{"formula": "product complex of the gas-phase silylation YCp3 + SiH4 → Y(SiH3)Cp2 + CpH", "case": "singlet", "xc": "ωB97X-D3(BJ)", "H-C distance (bond that the reaction forms) [Å]": 1.10, "H-C Mayer bond order (bond that the reaction forms)": 0.91}
{"formula": "clean GaN(101̄0)", "case": "surface Ga atom (bonded to 3 N, and to C of the adsorbate; 0.2 Å above the adsorbate-free surface's top heavy atom) beside reacted SiHMe3 (split into C2H7Si (on N) and CH3 (on Ga)), coverage 1.01 per nm²", "xc": "PBEsol ΔSCF on r²SCAN+rVV10 geometries", "remark": "its lab check passed, but had no case like this; its calibration, in a metal, may not carry over; other products may be lower", "core-level Ga 2p3/2 binding energy (from the vacuum level of the adsorbate-free surface, calibrated to one measured line) [eV]": 1121.78}
{"formula": "the gas-phase insertion SnCl2 + SiF2 → Sn(SiClF2)Cl", "xc": "ωB97X-D3(BJ)", "Sn-Cl distance (reacting bond in the first reactant) [Å]": 2.35, "Sn-Cl Mayer bond order (reacting bond in the first reactant)": 1.01, "Hirshfeld charge on the Sn in the first reactant [e]": 0.49}
{"formula": "amorphous phase of In-Ga-Zn-O with 5:1:3 cation stoichiometry", "case": "O atom (bonded to 2 In and 2 Zn; 3.07 Å from the defect) at an O vacancy (charge 0; the missing O was bonded to 2 In and 2 Zn; nearest metals Zn at 1.5 Å, In at 1.9 Å, In at 2.0 Å, Zn at 2.9 Å and Zn at 3.5 Å)", "xc": "LAK on r²SCAN geometries", "remark": "such values missed their lab check; a learned potential made the glass; the structure isn't a minimum in HSE06", "quadrupole coupling C_Q of ¹⁷O [MHz]": 4.02}
{"formula": "a-GaZnO (Ga:Zn = 1:5)", "case": "Zn atom (bonded to 5 O; to 4 O without the defect; 2.65 Å from the defect) at interstitial H (charge -1; as a hydroxyl; nearest metals Ga at 2.3 Å, Zn at 2.6 Å, Zn at 2.7 Å, Ga at 2.7 Å and Ga at 3.4 Å)", "xc": "r²SCAN", "remark": "such values missed their lab check; a learned potential made the glass; metals trap two of the electrons, and in HSE06 such forms are almost never as stable as charge +1", "quadrupole coupling C_Q of ⁶⁷Zn [MHz]": -15.3, "field-gradient asymmetry η": 0.43}
{"formula": "amorphous phase of In-Ga-Zn-O with 4:1:1 cation stoichiometry", "case": "In atom (bonded to 6 O; 3.72 Å from the defect) at an O vacancy with one H 3.6 Å away (charge -1; as H on metal; the missing O was bonded to 2 In, 1 Ga and 1 Zn; the metals nearest to the vacant site are Zn at 1.8 Å, In at 1.8 Å, Zn at 2.5 Å, In at 2.7 Å and In at 3.5 Å)", "xc": "HSE06 on r²SCAN geometries", "remark": "such values missed their lab check, which had only other elements; a learned potential made the glass; it may ionize in a larger cell; metals trap two of the electrons, and in HSE06 such forms are almost never as stable as charge +1", "quadrupole coupling C_Q of ¹¹⁵In [MHz]": 166}
{"formula": "fluorine-terminated m-HfO₂(001) with a bridging F density of 7.6 nm⁻²", "case": "surface O atom (bonded to H and 2 Hf; 0.2 Å below the adsorbate-free surface's top heavy atom) beside reacted HCl (split into Cl (on Hf) and H (on O)), coverage 0.95 per nm²", "xc": "r²SCAN on r²SCAN+rVV10 geometries", "remark": "one of several forms of this termination; the surface is metastable, as it has a lower form; other products may be lower", "Bader charge of O (ground state) [e]": -1.32, "Bader charge of O (with the core hole, counting its charge) [e]": -0.98}
{"formula": "α-aluminum oxide", "case": "Mo_Al defect, charge -1, spin 1, about C3 symmetry, nucleus: Al with 6 O at 1.80 to 1.99 Å, 3.49 Å from the atom with the most spin, mean of 3 alike", "xc": "HSE06", "quadrupole coupling eQVzz/h of ²⁷Al [MHz]": -4.62, "field-gradient asymmetry η": 0.58, "net spin on the atom (in its Voronoi cell) [electrons]": 0.003, "net s spin on the atom (in its PAW sphere) [electrons]": 0.002, "net p spin on the atom (in its PAW sphere) [electrons]": 0.002, "net d spin on the atom (in its PAW sphere) [electrons]": 0.001}
{"formula": "CH₃ adsorbed on an Al/Ni-terminated NiAl(110) slab already carrying 2.4 dmap per nm²", "case": "1.64 nm² cell, dmap: 1-dimethylamino-2-propoxide", "xc": "r²SCAN+rVV10//rev-vdW-DF2", "remark": "the same calculation in rev-vdW-DF2 missed its lab check on clean surfaces; the layer rearranges into a lower form than its reference", "adsorption energy (negative if bound) [eV]": -1.58}
{"formula": "ordered Mg₀.₁₂₅Zn₀.₈₇₅Se", "sg": "F4̄3m, cubic", "case": "B_Mg defect, an ordered alloy", "xc": "DD-RSH-CAM", "remark": "a charge may not be stable; this method missed its lab check", "transition level above valence band (+1/-1) [eV]": 3.17, "transition level below conduction band (+1/-1) [eV]": 0.03}
{"formula": "H₂O(ads) on Rh(111) precovered with cyclopentadienyl (Cp) groups at 1.9 per nm²", "case": "1.57 nm² cell", "xc": "RPBE//rev-vdW-DF2", "remark": "the same calculation in rev-vdW-DF2 missed its lab check on clean surfaces", "adsorption energy (negative if bound) [eV]": -0.11}
{"formula": "Ta₄N₅ (tantalum nitride)", "sg": "I4/m, tetragonal", "case": "Inᵢ defect", "xc": "PBEsol on r²SCAN geometries", "remark": "not checked against measurements; it pushes an atom of Ta off its site", "solution energy (against bulk In) [eV]": 4.73}
{"formula": "4H-SiC", "sg": "P63mc", "case": "C on Si's site next to Mg on Si's site, 4H polytype, charge +1, spin 3/2, on the hexagonal site of Si and the quasi-cubic site of Si, about Cs symmetry, nucleus: C with 3 Si at 1.85 to 1.87 Å, with the most spin", "xc": "r²SCAN on HSE06 geometries", "net spin on the atom (in its Voronoi cell) [electrons]": 0.726}
{"formula": "the reaction Ru(C2H5)(Cp)* → Ru(C2H5)* + (Cp)* on Ru(10-11)", "xc": "harmonic transition-state theory on r²SCAN+rVV10//rev-vdW-DF2", "remark": "the same calculation in rev-vdW-DF2 missed its lab check on barriers; the barrier may be too low, as DFT didn't follow the whole path", "log10 of the backward rate constant in s⁻¹ (300 °C, per site at unit coverages)": 5.0}
{"formula": "Pt2Al3", "sg": "P-3m1", "case": "free-standing 0.44 nm diameter [10-10] nanowire, 7 atoms per repeat, as Al4Pt3, 300 K, current along the wire", "xc": "r²SCAN", "remark": "not checked against measurements; partly reconstructed from the ideal cut; gapped, so only thermal carriers conduct and the value is very unsure", "ballistic conductance [G₀]": 0.201, "ballistic conductance per cross-sectional area [×10¹⁵ S/m²]": 0.102, "ratio to the bulk's ballistic conductance per area": 0.211, "ratio to the bulk's conductivity (at the same constant relaxation time)": 0.0930}
{"formula": "polar o-Hf₀.₇₅Zr₀.₂₅O₂ with 3.12% of the cations replaced by Ti", "case": "stress-free, one quasi-random Hf23Zr8TiO64 cell, lowest unconstrained path found for polarization reversal in 32 formula units", "xc": "r²SCAN", "remark": "not checked against measurements", "switching barrier [meV per formula unit]": 62.3}